## CaAuBi2 [P4/nmm], neutral O interstitial, 32-atom cell, from the pure elements
BEEF-vdW results
remark: doubtful: it includes the strain energy of another functional's geometry
E_f: -1.88 eV